Calculated properties

RPBE//rev-vdW-DF2 gives RhH(CO)4 adsorbed on Rh(111) precovered with 10.2 O per nm² (1.57 nm² cell) (remark: the same calculation in rev-vdW-DF2 missed its lab check on clean surfaces; it may split as it lands) a binding energy to the surface (negative if bound) of 0.51 eV.